Calculated properties

Compound, System, Theory, Remark, Result
corundum (Al2O3), "substitutional Cd on the Al site, charge state -1, free-carrier scattering neglected, defect concentration 1 × 10²⁰ cm⁻³", PBEsol (partly with r2SCAN force constants) + T-matrix and Boltzmann transport, the same calculation in r2SCAN missed its lab check on dopants that give free carriers, mean phonon-defect scattering rate at 2 THz (mass perturbation only) 1.1 ns⁻¹; mean phonon-defect scattering rate at 3 THz (mass perturbation only) 9.8 ns⁻¹; mean phonon-defect scattering rate at 4 THz (mass perturbation only) 89 ns⁻¹; mean phonon-defect scattering rate at 6 THz (mass perturbation only) 130 ns⁻¹; mean phonon-defect scattering rate at 8 THz (mass perturbation only) 73 ns⁻¹; mean phonon-defect scattering rate at 12 THz (mass perturbation only) 38 ns⁻¹
3C-SiC, "substitutional Ge on the C site, neutral charge state, defect density 1×10²⁰ cm⁻³", HSE06 (partly with r2SCAN force constants) + T-matrix and Boltzmann transport, the same calculation in r2SCAN missed its lab check, mean phonon-defect scattering rate at 2 THz (mass perturbation only) 0.35 ns⁻¹; mean phonon-defect scattering rate at 3 THz (mass perturbation only) 2.3 ns⁻¹; mean phonon-defect scattering rate at 4 THz (mass perturbation only) 11 ns⁻¹; mean phonon-defect scattering rate at 6 THz (mass perturbation only) 180 ns⁻¹; mean phonon-defect scattering rate at 8 THz (mass perturbation only) 120 ns⁻¹; mean phonon-defect scattering rate at 12 THz (mass perturbation only) 57 ns⁻¹
bixbyite In2O3, "substitutional Hf on the In site, In site with C2 symmetry, charge state +1, free-carrier scattering neglected, defect concentration 1 × 10²⁰ cm⁻³", HSE06 (partly with r2SCAN force constants) + T-matrix and Boltzmann transport, the same calculation in r2SCAN missed its lab check on dopants that give free carriers, mean phonon-defect scattering rate at 0.5 THz (mass perturbation only) 0.0046 ns⁻¹; mean phonon-defect scattering rate at 1 THz (mass perturbation only) 0.080 ns⁻¹; mean phonon-defect scattering rate at 1.5 THz (mass perturbation only) 0.49 ns⁻¹; mean phonon-defect scattering rate at 2 THz (mass perturbation only) 2.2 ns⁻¹; mean phonon-defect scattering rate at 3 THz (mass perturbation only) 18 ns⁻¹; mean phonon-defect scattering rate at 4 THz (mass perturbation only) 22 ns⁻¹
monoclinic Ga2O3, "substitutional Mg on the Ga site, octahedral Ga position, defect charge -1, N_defect = 1 x 10^20 cm^-3, carrier scattering of phonons omitted", PBEsol (partly with r2SCAN force constants) + T-matrix and Boltzmann transport, the same calculation in r2SCAN missed its lab check on dopants that give free carriers, mean phonon-defect scattering rate at 1.5 THz (mass perturbation only) 0.19 ns⁻¹; mean phonon-defect scattering rate at 2 THz (mass perturbation only) 0.67 ns⁻¹; mean phonon-defect scattering rate at 3 THz (mass perturbation only) 2.3 ns⁻¹; mean phonon-defect scattering rate at 4 THz (mass perturbation only) 14 ns⁻¹; mean phonon-defect scattering rate at 6 THz (mass perturbation only) 41 ns⁻¹